Relaxed structures from a DFT study of Co on Si's site at the 30° Shockley partial in Si (Fd-3m)

They can include metastable forms and reference structures, such as a clean host or a free molecule. Learned potentials proposed many of the starting structures, and made any amorphous part.

The defect in the dipole's cell (CoSi575, charge -2, net moment 1.4 μB), relaxed in r2SCAN:
576
Lattice="20.5541 -18.8822 0.9265 19.5229 18.8822 -0.7957 0 0 15.3992" pbc="T T T"
Si 11.99 9.031 -0.322
Si 27.573 9.818 -0.261
Si 16.498 5.889 -0.156
Si 25.389 6.666 -0.174
Si 25.366 9.016 -0.184
Si 14.229 9.814 -0.208
Si 14.252 12.182 -0.189
Si 16.55 3.533 -0.087
Si 23.232 3.529 -0.073
Si 23.177 5.882 -0.127
Si 18.724 6.669 -0.127
Si 18.704 9.027 -0.143
Si 20.929 9.808 -0.137
Si 20.935 12.166 -0.109
Si 23.156 12.949 -0.132
Si 16.491 12.969 -0.126
Si 16.54 15.334 -0.059
Si 23.189 15.306 -0.066
Si 21.022 2.741 -0.049
Si 18.786 16.12 -0.023
Si 12.381 -0.413 0.145
Si 18.916 -0.398 0.082
Si 14.553 0.389 0.072
Si 21.121 0.387 0.061
Si 12.425 -2.781 0.271
Si 25.762 -2.742 0.253
Si 28.086 -6.66 0.402
Si 10.292 -6.04 0.44
Si 10.286 -3.73 0.44
Si 30.322 -3.444 0.442
Si 30.319 -5.834 0.501
Si 8.051 -6.732 0.558
Si 5.875 -2.776 0.673
Si 32.586 -2.704 0.82
Si 5.948 -0.394 0.849
Si 3.782 0.409 0.938
Si 39.517 -0.391 1.055
Si 37.323 0.425 1.091
Si 4.058 2.764 1.16
Si 6.329 3.529 1.244
Si 32.804 -0.361 1.251
Si 6.377 5.894 1.319
Si 33.166 3.57 1.374
Si 33.141 5.91 1.5
Si 8.626 6.649 1.517
Si 28.714 6.705 1.611
Si 28.695 9.045 1.634
Si 10.874 9.844 1.576
Si 9.186 -0.626 1.72
Si 10.95 2.693 1.679
Si 30.945 2.889 1.68
Si 13.135 5.88 1.677
Si 26.514 5.892 1.739
Si 15.354 9.033 1.73
Si 13.174 3.517 1.761
Si 26.559 3.539 1.789
Si 19.843 5.882 1.806
Si 15.366 6.67 1.754
Si 22.062 6.663 1.798
Si 22.038 9.017 1.785
Si 17.586 9.816 1.777
Si 24.255 9.797 1.75
Si 24.254 12.146 1.775
Si 17.599 12.178 1.802
Si 19.831 12.959 1.824
Si 28.832 -0.371 1.946
Si 24.481 0.391 1.938
Si 17.68 2.744 1.859
Si 24.357 2.745 1.851
Si 19.898 3.527 1.865
Si 19.877 15.317 1.893
Si 22.105 16.109 1.882
Si 17.886 -16.086 2.036
Si 15.599 -0.401 2.044
Si 22.275 -0.399 1.977
Si 11.247 0.367 2.041
Si 17.804 0.392 2.005
Si 20.141 -15.317 2.057
Si 20.236 -12.961 2.147
Si 20.181 -3.535 2.116
Si 15.729 -2.754 2.133
Si 22.398 -2.752 2.12
Si 15.818 -12.159 2.2
Si 22.467 -12.18 2.168
Si 15.824 -9.813 2.234
Si 22.487 -9.819 2.199
Si 18.039 -9.025 2.195
Si 24.719 -9.04 2.246
Si 18.018 -6.673 2.184
Si 24.71 -6.678 2.225
Si 13.574 -5.908 2.247
Si 20.235 -5.889 2.174
Si 13.53 -3.555 2.197
Si 26.902 -3.524 2.219
Si 26.94 -5.888 2.301
Si 9.171 -2.887 2.332
Si 29.124 -2.699 2.299
Si 30.89 0.622 2.268
Si 29.199 -9.851 2.4
Si 11.396 -9.075 2.351
Si 11.379 -6.735 2.374
Si 31.447 -6.656 2.459
Si 6.943 -5.96 2.502
Si 6.961 -3.62 2.548
Si 33.695 -5.898 2.653
Si 33.736 -3.532 2.725
Si 7.253 0.363 2.698
Si 36.003 -2.759 2.806
Si 2.703 -0.403 2.854
Si 0.509 0.403 2.899
Si 36.271 -0.4 3.019
Si 34.104 0.398 3.113
Si 7.476 2.704 3.151
Si 34.175 2.776 3.31
Si 32.036 6.714 3.429
Si 9.748 3.433 3.535
Si 9.753 5.825 3.474
Si 11.99 9.031 3.529
Si 29.794 3.71 3.553
Si 29.796 6.019 3.553
Si 11.988 6.651 3.575
Si 14.228 9.817 3.644
Si 27.587 9.804 3.587
Si 14.318 2.735 3.727
Si 27.654 2.77 3.723
Si 16.494 5.884 3.695
Si 23.186 5.882 3.721
Si 18.721 6.668 3.723
Si 25.399 6.67 3.672
Si 18.704 9.026 3.704
Si 25.371 9.02 3.665
Si 20.929 9.809 3.712
Si 14.247 12.187 3.666
Si 20.941 12.167 3.738
Si 23.165 12.95 3.715
Si 16.489 12.962 3.732
Si 27.694 0.403 3.842
Si 21.029 2.743 3.799
Si 16.545 3.526 3.765
Si 23.238 3.528 3.774
Si 16.539 15.322 3.806
Si 23.21 15.308 3.778
Si 18.781 16.111 3.835
Si 18.957 -0.395 3.921
Si 25.523 -0.398 3.913
Si 21.162 0.39 3.899
Si 21.248 -16.11 3.975
Si 16.862 -15.315 4.028
Si 23.5 -15.323 4.012
Si 19.059 -2.748 4.031
Si 14.442 0.386 3.952
Si 16.913 -12.959 4.106
Si 23.574 -12.963 4.094
Si 19.133 -12.173 4.083
Si 19.146 -9.816 4.116
Si 21.369 -9.033 4.121
Si 21.352 -6.677 4.107
Si 16.905 -5.891 4.11
Si 23.577 -5.898 4.134
Si 16.851 -3.539 4.058
Si 23.526 -3.541 4.068
Si 12.418 -2.776 4.128
Si 25.745 -2.745 4.107
Si 12.229 -0.43 4.05
Si 25.817 -12.19 4.162
Si 25.844 -9.821 4.184
Si 14.715 -9.029 4.167
Si 14.695 -6.681 4.161
Si 12.511 -9.838 4.254
Si 28.083 -9.039 4.298
Si 28.091 -6.659 4.25
Si 10.248 -5.92 4.296
Si 30.328 -5.838 4.347
Si 10.227 -3.558 4.304
Si 30.341 -3.45 4.283
Si 8.048 -6.731 4.41
Si 5.915 -2.795 4.515
Si 6.126 -0.432 4.636
Si 32.624 -2.729 4.65
Si 3.917 0.39 4.74
Si 30.931 0.611 4.722
Si 39.481 -0.402 4.948
Si 32.985 -0.401 5.016
Si 37.287 0.402 5.007
Si 4.074 2.755 4.993
Si 6.341 3.517 5.074
Si 6.386 5.886 5.16
Si 33.133 3.609 5.265
Si 33.14 5.946 5.334
Si 30.933 2.862 5.387
Si 8.631 6.646 5.361
Si 10.873 9.844 5.427
Si 10.922 2.678 5.544
Si 13.125 5.869 5.529
Si 28.702 6.719 5.513
Si 28.691 9.055 5.511
Si 13.158 3.501 5.615
Si 26.542 3.545 5.646
Si 26.504 5.897 5.598
Si 15.36 6.661 5.603
Si 22.065 6.663 5.645
Si 15.353 9.024 5.578
Si 22.038 9.016 5.634
Si 17.587 9.808 5.627
Si 24.255 9.794 5.601
Si 24.249 12.144 5.63
Si 28.984 -0.358 5.694
Si 17.686 2.746 5.707
Si 24.344 2.746 5.713
Si 19.903 3.529 5.714
Si 19.846 5.884 5.654
Si 17.606 12.168 5.652
Si 19.837 12.954 5.672
Si 19.889 15.312 5.739
Si 22.119 16.107 5.723
Si 15.633 -0.4 5.85
Si 17.829 0.394 5.826
Si 24.443 0.392 5.834
Si 17.945 -16.111 5.935
Si 20.175 -15.319 5.926
Si 22.248 -0.401 5.856
Si 20.234 -12.961 6
Si 15.826 -12.157 6.049
Si 22.464 -12.175 6.02
Si 22.487 -9.815 6.049
Si 18.039 -9.026 6.046
Si 18.015 -6.673 6.038
Si 20.232 -5.891 6.026
Si 13.536 -3.557 6.046
Si 20.177 -3.537 5.969
Si 15.734 -2.754 5.975
Si 22.392 -2.754 5.974
Si 11.092 0.347 5.991
Si 15.824 -9.808 6.082
Si 24.721 -9.034 6.097
Si 24.715 -6.671 6.073
Si 13.578 -5.909 6.09
Si 26.949 -5.878 6.147
Si 26.917 -3.511 6.063
Si 29.152 -2.69 6.133
Si 29.2 -9.853 6.249
Si 11.391 -9.069 6.182
Si 11.381 -6.733 6.18
Si 31.442 -6.656 6.313
Si 9.144 -2.878 6.311
Si 6.938 -5.965 6.358
Si 6.942 -3.626 6.428
Si 33.688 -5.896 6.513
Si 33.725 -3.528 6.593
Si 35.989 -2.762 6.67
Si 2.772 -0.405 6.653
Si 0.578 0.399 6.714
Si 7.089 0.39 6.652
Si 36.149 -0.397 6.924
Si 9.142 -0.624 6.964
Si 33.941 0.42 7.035
Si 7.446 2.721 7.019
Si 34.159 2.781 7.171
Si 9.745 5.83 7.328
Si 32.037 6.711 7.285
Si 9.732 3.442 7.39
Si 29.855 3.543 7.392
Si 29.836 5.903 7.394
Si 11.984 6.65 7.426
Si 11.99 9.029 7.377
Si 27.573 9.818 7.443
Si 16.498 5.89 7.544
Si 25.39 6.667 7.529
Si 25.366 9.017 7.519
Si 14.231 9.809 7.49
Si 14.255 12.175 7.51
Si 27.848 0.418 7.635
Si 14.33 2.736 7.573
Si 27.664 2.765 7.563
Si 16.551 3.533 7.613
Si 23.233 3.53 7.633
Si 23.177 5.883 7.575
Si 18.725 6.67 7.573
Si 18.704 9.027 7.558
Si 20.929 9.807 7.564
Si 20.935 12.165 7.592
Si 23.157 12.948 7.568
Si 16.497 12.955 7.578
Si 23.189 15.304 7.635
Si 25.635 -0.395 7.731
Si 21.023 2.742 7.654
Si 16.553 15.315 7.651
Si 18.797 16.108 7.679
Si 21.288 -16.115 7.828
Si 12.38 -0.413 7.844
Si 18.916 -0.397 7.782
Si 14.552 0.39 7.771
Si 21.121 0.388 7.762
Si 16.861 -15.319 7.887
Si 23.528 -15.325 7.857
Si 23.582 -12.965 7.937
Si 19.131 -12.175 7.935
Si 16.843 -3.537 7.909
Si 23.533 -3.535 7.915
Si 19.051 -2.75 7.883
Si 16.909 -12.961 7.961
Si 25.824 -12.195 8.005
Si 19.147 -9.817 7.966
Si 25.846 -9.825 8.031
Si 14.71 -9.034 8.019
Si 21.371 -9.033 7.971
Si 14.685 -6.684 8.013
Si 21.356 -6.675 7.956
Si 16.896 -5.891 7.962
Si 23.582 -5.893 7.983
Si 12.424 -2.78 7.971
Si 25.758 -2.745 7.952
Si 12.497 -9.824 8.103
Si 28.084 -9.04 8.147
Si 28.086 -6.66 8.101
Si 10.291 -6.04 8.145
Si 10.286 -3.73 8.143
Si 30.325 -3.445 8.14
Si 30.321 -5.835 8.2
Si 8.05 -6.732 8.261
Si 5.875 -2.777 8.373
Si 32.595 -2.717 8.519
Si 5.948 -0.395 8.55
Si 3.782 0.407 8.639
Si 39.546 -0.405 8.762
Si 37.356 0.399 8.811
Si 4.064 2.763 8.858
Si 6.332 3.528 8.941
Si 32.82 -0.378 8.975
Si 6.378 5.893 9.018
Si 33.126 3.599 9.141
Si 33.141 5.937 9.192
Si 8.627 6.648 9.216
Si 28.717 6.705 9.325
Si 28.696 9.045 9.34
Si 10.874 9.841 9.275
Si 9.185 -0.625 9.42
Si 10.948 2.693 9.378
Si 30.916 2.874 9.363
Si 13.134 5.88 9.377
Si 26.516 5.893 9.444
Si 15.354 9.032 9.431
Si 13.173 3.518 9.46
Si 26.57 3.54 9.504
Si 19.843 5.882 9.507
Si 15.365 6.67 9.454
Si 22.062 6.664 9.5
Si 22.037 9.017 9.486
Si 17.586 9.814 9.48
Si 24.255 9.797 9.452
Si 24.253 12.147 9.476
Si 17.6 12.175 9.51
Si 19.832 12.957 9.527
Si 28.831 -0.377 9.643
Si 24.481 0.391 9.64
Si 17.679 2.745 9.56
Si 24.364 2.746 9.558
Si 19.898 3.528 9.567
Si 19.878 15.314 9.601
Si 22.106 16.107 9.584
Si 15.598 -0.4 9.744
Si 22.275 -0.399 9.677
Si 11.246 0.367 9.741
Si 17.804 0.392 9.705
Si 17.968 -16.114 9.78
Si 20.193 -15.32 9.768
Si 20.241 -12.962 9.848
Si 20.181 -3.535 9.816
Si 15.728 -2.754 9.833
Si 22.398 -2.752 9.82
Si 15.827 -12.16 9.906
Si 22.471 -12.179 9.866
Si 15.825 -9.81 9.932
Si 22.488 -9.819 9.898
Si 18.04 -9.026 9.894
Si 24.72 -9.041 9.945
Si 18.018 -6.673 9.883
Si 24.709 -6.679 9.923
Si 13.573 -5.906 9.947
Si 20.235 -5.889 9.873
Si 13.53 -3.554 9.897
Si 26.901 -3.527 9.916
Si 26.939 -5.89 9.999
Si 9.17 -2.886 10.033
Si 29.123 -2.705 9.997
Si 30.893 0.612 9.963
Si 29.199 -9.852 10.099
Si 11.398 -9.08 10.064
Si 11.381 -6.738 10.081
Si 31.446 -6.66 10.158
Si 6.943 -5.96 10.204
Si 6.96 -3.62 10.249
Si 33.697 -5.908 10.351
Si 33.741 -3.547 10.423
Si 7.253 0.363 10.399
Si 36.009 -2.77 10.509
Si 2.708 -0.405 10.559
Si 0.516 0.401 10.611
Si 36.289 -0.414 10.733
Si 34.12 0.37 10.827
Si 7.476 2.705 10.852
Si 34.212 2.748 11.009
Si 9.747 3.433 11.235
Si 9.752 5.825 11.175
Si 32.058 6.681 11.16
Si 11.989 9.031 11.229
Si 29.849 3.699 11.288
Si 29.811 6.008 11.261
Si 11.987 6.651 11.275
Si 14.228 9.817 11.345
Si 27.588 9.804 11.291
Si 14.316 2.736 11.426
Si 27.689 2.768 11.432
Si 16.492 5.885 11.395
Si 23.186 5.882 11.422
Si 18.719 6.667 11.424
Si 25.4 6.67 11.375
Si 18.703 9.026 11.407
Si 25.372 9.021 11.366
Si 20.928 9.809 11.413
Si 14.246 12.187 11.369
Si 20.94 12.167 11.441
Si 16.486 12.966 11.437
Si 23.165 12.95 11.416
Si 27.703 0.401 11.543
Si 21.03 2.743 11.499
Si 16.542 3.527 11.465
Si 23.241 3.527 11.477
Si 16.532 15.328 11.52
Si 23.21 15.309 11.48
Si 18.775 16.116 11.537
Si 18.957 -0.395 11.62
Si 25.528 -0.397 11.612
Si 21.162 0.39 11.6
Si 21.274 -16.113 11.689
Si 16.892 -15.321 11.728
Si 23.517 -15.323 11.717
Si 19.06 -2.748 11.731
Si 14.441 0.386 11.652
Si 16.92 -12.962 11.811
Si 23.577 -12.963 11.794
Si 19.138 -12.172 11.783
Si 19.148 -9.815 11.815
Si 21.371 -9.033 11.82
Si 21.353 -6.676 11.806
Si 16.906 -5.891 11.809
Si 23.578 -5.897 11.834
Si 16.852 -3.539 11.757
Si 23.528 -3.54 11.767
Si 12.418 -2.776 11.828
Si 25.747 -2.744 11.806
Si 12.228 -0.43 11.75
Si 25.819 -12.19 11.861
Si 25.844 -9.823 11.883
Si 14.717 -9.028 11.867
Si 14.695 -6.68 11.859
Si 28.088 -6.664 11.949
Si 12.523 -9.86 11.961
Si 28.082 -9.042 11.998
Si 10.248 -5.92 11.999
Si 30.323 -5.847 12.046
Si 10.227 -3.558 12.005
Si 30.334 -3.464 11.98
Si 8.048 -6.731 12.111
Si 5.915 -2.794 12.216
Si 32.614 -2.753 12.336
Si 6.127 -0.431 12.338
Si 3.918 0.391 12.445
Si 30.943 0.6 12.415
Si 32.985 -0.443 12.722
Si 39.469 -0.396 12.656
Si 37.277 0.421 12.724
Si 4.077 2.756 12.702
Si 6.343 3.518 12.778
Si 6.385 5.886 12.86
Si 33.286 3.507 13.048
Si 31.027 2.837 13.119
Si 33.182 5.875 13.059
Si 8.631 6.647 13.062
Si 10.872 9.844 13.127
Si 10.921 2.679 13.244
Si 13.124 5.87 13.23
Si 28.712 6.711 13.218
Si 28.696 9.049 13.211
Si 13.157 3.502 13.315
Si 26.557 3.543 13.346
Si 26.511 5.895 13.297
Si 15.359 6.663 13.304
Si 22.063 6.663 13.345
Si 15.352 9.026 13.279
Si 22.037 9.016 13.333
Si 17.585 9.81 13.328
Si 24.254 9.795 13.301
Si 24.249 12.144 13.329
Si 28.992 -0.361 13.391
Si 17.684 2.745 13.406
Si 24.355 2.745 13.41
Si 19.901 3.528 13.412
Si 19.845 5.883 13.354
Si 17.603 12.171 13.354
Si 19.834 12.958 13.373
Si 19.884 15.317 13.44
Si 22.115 16.109 13.423
Si 15.632 -0.401 13.549
Si 17.828 0.393 13.526
Si 24.448 0.392 13.533
Si 20.176 -15.313 13.624
Si 22.251 -0.4 13.555
Si 17.943 -16.09 13.659
Si 20.238 -12.956 13.702
Si 22.467 -12.172 13.718
Si 22.49 -9.812 13.749
Si 18.043 -9.022 13.745
Si 18.018 -6.671 13.736
Si 20.234 -5.889 13.725
Si 13.537 -3.558 13.746
Si 20.179 -3.535 13.668
Si 15.734 -2.755 13.675
Si 22.395 -2.753 13.674
Si 11.092 0.348 13.691
Si 15.836 -12.148 13.752
Si 15.827 -9.803 13.779
Si 24.723 -9.033 13.796
Si 24.716 -6.67 13.773
Si 13.579 -5.91 13.79
Si 26.949 -5.879 13.846
Si 26.918 -3.511 13.763
Si 29.153 -2.693 13.832
Si 29.2 -9.853 13.949
Si 11.398 -9.079 13.882
Si 11.384 -6.74 13.877
Si 31.44 -6.656 14.014
Si 9.144 -2.876 14.01
Si 6.937 -5.963 14.057
Si 6.943 -3.625 14.127
Si 33.684 -5.891 14.213
Si 33.716 -3.523 14.294
Si 35.966 -2.722 14.367
Si 2.766 -0.403 14.355
Si 0.572 0.404 14.417
Si 7.09 0.392 14.353
Si 36.07 -0.336 14.616
Si 9.142 -0.622 14.664
Si 33.841 0.531 14.697
Si 7.447 2.723 14.722
Co 34.194 2.761 14.911
Si 9.745 5.831 15.029
Si 32.058 6.689 14.984
Si 9.732 3.442 15.092
Si 29.888 3.524 15.096
Si 29.853 5.888 15.092
Si 11.983 6.652 15.126
Si 27.856 0.419 15.333
Si 14.33 2.736 15.272
Si 27.685 2.766 15.261
Si 25.641 -0.393 15.43
Si 21.273 -16.109 15.533
Si 16.744 -15.264 15.534
Si 23.518 -15.323 15.56
Si 23.579 -12.964 15.638
Si 19.145 -12.151 15.635
Si 16.844 -3.539 15.609
Si 23.537 -3.532 15.615
Si 19.052 -2.751 15.582
Si 16.932 -12.933 15.661
Si 25.823 -12.195 15.706
Si 19.157 -9.801 15.666
Si 25.845 -9.825 15.731
Si 14.711 -9.037 15.718
Si 21.378 -9.022 15.671
Si 14.686 -6.687 15.713
Si 21.361 -6.667 15.656
Si 16.896 -5.892 15.661
Si 23.586 -5.888 15.683
Si 12.504 -9.842 15.799
Si 28.082 -9.04 15.847
